Computed values

cubic Rb$_{2}$Te / PET-OMAD-S (machine-learned potential) (remark: without LO-TO splitting) / maximum zone-center phonon frequency (no LO-TO splitting) 83 cm-1
ordered Ga$_{0.5}$Al$_{0.5}$P (space group P-4m2) / PET-OMAD-S (machine-learned potential) (remark: without LO-TO splitting) / maximum zone-center phonon frequency (no LO-TO splitting) 447 cm-1
Ag1 Al1 Ni1 Ti1 (space group P4mm) / MACE-MPA-0 (machine-learned potential) (remark: without LO-TO splitting) / maximum zone-center phonon frequency (no LO-TO splitting) 269 cm-1
half-Heusler MgAuSn / PET-OMAD-S (machine-learned potential) (remark: without LO-TO splitting) / maximum zone-center phonon frequency (no LO-TO splitting) 212 cm-1
Al1 B1 N1 P1 (space group P3m1), -1.5% uniaxial strain along [1-100], other dimensions held / PBEsol (remark: without LO-TO splitting) / maximum zone-center phonon frequency (no LO-TO splitting) 863 cm-1
Al2AsSb (space group P-4m2), +2% biaxial strain in the (001) plane, other dimensions held / PBEsol+SOC (remark: without LO-TO splitting) / maximum zone-center phonon frequency (no LO-TO splitting) 339 cm-1
AlB2-type NbB$_{2}$ (space group P6/mmm), at 4 GPa / PBEsol (remark: without LO-TO splitting) / maximum zone-center phonon frequency (no LO-TO splitting) 833 cm-1
Ca3BN3 (space group P4/mmm), -3.6% biaxial strain in the (001) plane / PBEsol (remark: without LO-TO splitting) / maximum zone-center phonon frequency (no LO-TO splitting) 1724 cm-1